DFT results

r2SCAN predicts that tetragonal V2YLaO8 (space group I-4m2) (absolute temperature 600 K) has a 50% quantile of the κL-weighted phonon frequency distribution of 61 1/cm and a 90% quantile of the κL-weighted phonon frequency distribution of 184 1/cm.
r2SCAN+U gives NiPt(BO3)2 (space group R-3) (at 300 K) a 50% quantile of the κL-weighted phonon frequency distribution of 94 1/cm and a 90% quantile of the κL-weighted phonon frequency distribution of 171 1/cm.
r2SCAN gives tetragonal SnHgCuAgS4 (space group I-4) (absolute temperature 300 K) a 50% quantile of the κL-weighted phonon frequency distribution of 22 1/cm and a 90% quantile of the κL-weighted phonon frequency distribution of 92 1/cm.
r2SCAN predicts that Ba2Mg3F10 (space group C2/m) (at 300 K) has a 50% quantile of the κL-weighted phonon frequency distribution of 44 1/cm and a 90% quantile of the κL-weighted phonon frequency distribution of 298 1/cm.
r2SCAN predicts that hexagonal Sn2Ca6Ge (space group P-62m) (absolute temperature 600 K) has a 50% quantile of the κL-weighted phonon frequency distribution of 43 1/cm and a 90% quantile of the κL-weighted phonon frequency distribution of 120 1/cm.
r2SCAN predicts that tetragonal Sn2TiO6 (space group P42/mnm) (absolute temperature 300 K) has a 50% quantile of the κL-weighted phonon frequency distribution of 81 1/cm and a 90% quantile of the κL-weighted phonon frequency distribution of 215 1/cm.
r2SCAN gives CrB-type yttrium monosilicide (absolute temperature 300 K) a 50% quantile of the κL-weighted phonon frequency distribution of 88 1/cm and a 90% quantile of the κL-weighted phonon frequency distribution of 133 1/cm.
r2SCAN predicts that monoclinic barium metatantalate (space group C2/m) (absolute temperature 600 K) has a 50% quantile of the κL-weighted phonon frequency distribution of 55 1/cm and a 90% quantile of the κL-weighted phonon frequency distribution of 449 1/cm.
r2SCAN+rVV10 gives tetragonal Ba2GeSb4S10 (space group P42/mbc) (absolute temperature 300 K) a 50% quantile of the κL-weighted phonon frequency distribution of 23 1/cm and a 90% quantile of the κL-weighted phonon frequency distribution of 77 1/cm.
r2SCAN+rVV10 gives Si(SO4)2 (space group C2/m) (at 600 K) a 50% quantile of the κL-weighted phonon frequency distribution of 152 1/cm and a 90% quantile of the κL-weighted phonon frequency distribution of 372 1/cm.
r2SCAN gives perovskite GaYO3 (absolute temperature 600 K) a 50% quantile of the κL-weighted phonon frequency distribution of 77 1/cm and a 90% quantile of the κL-weighted phonon frequency distribution of 276 1/cm.
r2SCAN+rVV10 predicts that hexagonal SnNaN (space group P63mc) (absolute temperature 600 K) has a 50% quantile of the κL-weighted phonon frequency distribution of 94 1/cm and a 90% quantile of the κL-weighted phonon frequency distribution of 157 1/cm.
r2SCAN+U gives monoclinic nickel metaphosphate (space group C2/c) (absolute temperature 600 K) a 50% quantile of the κL-weighted phonon frequency distribution of 58 1/cm and a 90% quantile of the κL-weighted phonon frequency distribution of 257 1/cm.
r2SCAN predicts that MnCN2 (space group R-3m) (at 600 K) has a 50% quantile of the κL-weighted phonon frequency distribution of 95 1/cm and a 90% quantile of the κL-weighted phonon frequency distribution of 229 1/cm.
r2SCAN+rVV10 gives rhombohedral ScSiSe3 (space group R-3) (absolute temperature 600 K) a 50% quantile of the κL-weighted phonon frequency distribution of 49 1/cm and a 90% quantile of the κL-weighted phonon frequency distribution of 97 1/cm.
r2SCAN+U gives cubic FeLaBa2O6 (space group Fm-3m) (absolute temperature 300 K) a 50% quantile of the κL-weighted phonon frequency distribution of 96 1/cm and a 90% quantile of the κL-weighted phonon frequency distribution of 355 1/cm.
r2SCAN gives orthorhombic Cu2CaO3 (space group Pmmn) (absolute temperature 300 K) a 50% quantile of the κL-weighted phonon frequency distribution of 75 1/cm and a 90% quantile of the κL-weighted phonon frequency distribution of 216 1/cm.
r2SCAN gives Gd2Si2O7 (space group P41212) (at 600 K) a 50% quantile of the κL-weighted phonon frequency distribution of 62 1/cm and a 90% quantile of the κL-weighted phonon frequency distribution of 137 1/cm.
r2SCAN+rVV10 predicts that monoclinic UBa2K3S6 (space group C2/m) (absolute temperature 300 K) has a 50% quantile of the κL-weighted phonon frequency distribution of 35 1/cm and a 90% quantile of the κL-weighted phonon frequency distribution of 173 1/cm.
r2SCAN gives trigonal GaInCu2O4 (space group P-3m1) (absolute temperature 600 K) a 50% quantile of the κL-weighted phonon frequency distribution of 62 1/cm and a 90% quantile of the κL-weighted phonon frequency distribution of 183 1/cm.
r2SCAN gives tetragonal lanthanum oxyhydride (space group P4/nmm) (absolute temperature 600 K) a 50% quantile of the κL-weighted phonon frequency distribution of 58 1/cm and a 90% quantile of the κL-weighted phonon frequency distribution of 115 1/cm.
r2SCAN+U predicts that cubic Al4CoZnO8 (space group F-43m) (absolute temperature 600 K) has a 50% quantile of the κL-weighted phonon frequency distribution of 109 1/cm and a 90% quantile of the κL-weighted phonon frequency distribution of 333 1/cm.
r2SCAN gives cubic MoZnBa2O6 (space group Fm-3m) (absolute temperature 300 K) a 50% quantile of the κL-weighted phonon frequency distribution of 83 1/cm and a 90% quantile of the κL-weighted phonon frequency distribution of 258 1/cm.
r2SCAN predicts that hexagonal RhCuO2 (space group P63/mmc) (absolute temperature 600 K) has a 50% quantile of the κL-weighted phonon frequency distribution of 109 1/cm and a 90% quantile of the κL-weighted phonon frequency distribution of 230 1/cm.
r2SCAN+rVV10 predicts that orthorhombic PdK2BrCl3 (space group Amm2) (absolute temperature 300 K) has a 50% quantile of the κL-weighted phonon frequency distribution of 32 1/cm and a 90% quantile of the κL-weighted phonon frequency distribution of 94 1/cm.
r2SCAN gives SrZrWO6 (space group P-31c) (at 300 K) a 50% quantile of the κL-weighted phonon frequency distribution of 52 1/cm and a 90% quantile of the κL-weighted phonon frequency distribution of 159 1/cm.
r2SCAN+rVV10 gives Mg3MnTe4 (space group P-4m2) (at 300 K) a 50% quantile of the κL-weighted phonon frequency distribution of 29 1/cm and a 90% quantile of the κL-weighted phonon frequency distribution of 66 1/cm.
r2SCAN predicts that AgCuSc2O4 (space group P-6m2) (at 300 K) has a 50% quantile of the κL-weighted phonon frequency distribution of 94 1/cm and a 90% quantile of the κL-weighted phonon frequency distribution of 262 1/cm.
r2SCAN gives Nd2O2Te (space group I4/mmm) (at 300 K) a 50% quantile of the κL-weighted phonon frequency distribution of 74 1/cm and a 90% quantile of the κL-weighted phonon frequency distribution of 381 1/cm.
r2SCAN predicts that tetragonal zinc orthotitanate (absolute temperature 300 K) has a 50% quantile of the κL-weighted phonon frequency distribution of 53 1/cm and a 90% quantile of the κL-weighted phonon frequency distribution of 90 1/cm.
r2SCAN+rVV10 gives SrLa2Se4 (space group I-42d) (at 600 K) a 50% quantile of the κL-weighted phonon frequency distribution of 48 1/cm and a 90% quantile of the κL-weighted phonon frequency distribution of 131 1/cm.
r2SCAN+U predicts that tetragonal MnLaO4 (space group I41/amd) (absolute temperature 600 K) has a 50% quantile of the κL-weighted phonon frequency distribution of 62 1/cm and a 90% quantile of the κL-weighted phonon frequency distribution of 163 1/cm.